First-principles data

| Compound | Symmetry | System | Method | Remark | Highest power factor over relaxation time (300 K) [×10¹⁰ W/(m K² s)] | Highest power factor over relaxation time (600 K) [×10¹⁰ W/(m K² s)] | Highest power factor over relaxation time (900 K) [×10¹⁰ W/(m K² s)] |
|---|---|---|---|---|---|---|---|
| γ-Cu3SbS3 | - | free holes | HSE06+SOC | - | 10 | 21 | 27 |
| Sr5Bi2OS | P4/mmm | mobile electrons | r²SCAN+SOC | The undoped crystal's own electrons and holes change the coefficient by 10 μV/K or more up to 10¹⁸ per cm³ at 900 K, and the second set's often at heavier doping and lower temperature too. Those values hang on the gap, and on giving electrons and holes the same relaxation time. r2SCAN usually makes a gap too narrow. HSE06 gives these bands a gap of 0.90 eV | 5.8 | 19 | 36 |